{"formula": "interstitial H at the Σ5 (210)[001] symmetric tilt grain boundary in diamond-cubic Si", "case": "most stable site, charge 0, one solute atom per 0.99 nm²", "xc": "DFT-r2SCAN", "r_min(H–Si) measured from the solute [angstrom]": 1.65, "Hirshfeld magnetic moment on the H solute atom [Bohr magnetons]": 0.03, "Voronoi volume of the H solute [Å³]": 19.2}